Formula & Symmetry & System & Functional & Strain energy [meV/atom] & Average in-plane stress (tensile positive) [GPa] \\
\hline
Br$_{2}$Cl$_{2}$Cs$_{2}$Pt & Pmm2, #25 & -3% (001) biaxial strain, out-of-plane dimension fixed & rev-vdW-DF2 & 7.307 & -1.087 \\
Ge$_{2}$HfNi$_{2}$Pd & P4mm, #99 & under biaxial strain of +3% in the (001) plane & PET-OMat-S (machine-learned potential) & 11.26 & 3.972 \\